ωB97M-V//ωB97X-D3(BJ) predicts that the gas-phase dissociation MnCp(CO)2(NH3)⁺ → Mn(CO)2(NH3) + Cp⁺ (remark: not checked against measurements; the double hybrid and the other functionals disagree; spin-contaminated) has a dissociation energy D_0 of 6.13 eV.